First-principles data

formula  space group  case  functional  remark  tensile σ_ideal (first true-stress peak) [GPa]  engineering strain at the peak of the tensile stress–strain curve [%]  ideal tensile strength change (σ_alloy − σ_host)/σ_host [%]
Si  Fd-3m, no. 227  ordered Pb-for-Si substitution (1 per 16 Si sites), neutral Si15Pb cell of symmetry F-43m, in tension along [111], other stresses relaxed  GGA-PBEsol  not checked against measurements; earlier instabilities weren't tested  16.8  16.7  -17.0